According to GGA-PBE, a GaNO4(100) slab (space group I-4, no. 82) (thickness t = 6.8 Å) has an electron affinity of 4.3 eV.
At the r²SCAN level, the (100) surface of BaCdAsF (space group P4/nmm) (8.8 Å film) shows an electron affinity of 2.3 eV.
According to HSE06@PBE, the (11-20) surface of Ga2AlN3 (space group P3m1) (4.7 Å film) has an electron affinity of 3.8 eV.
At the PBE0@PBE level, a 2D form of 1T-HfSe2 (1-layer-thick film) shows an electron affinity of 4.3 eV.
At the HSE level, the (0001) surface of β-Ge3N4 (space group P63/m) (6.2 Å film) shows an electron affinity of 4.8 eV.
At the r2SCAN+D4 level, a CdHgSe2(11-20) slab (space group P3m1, no. 156) (thickness t = 4.4 Å) shows an electron affinity of 3.9 eV.
According to r2SCAN+D3(BJ), a 2D form of In4Se3S (space group Pm, no. 6) (2-layer) (remark: doubtful) has an electron affinity of 4.4 eV.
According to HSE, a 2D form of GeP has an electron affinity of 3.7 eV.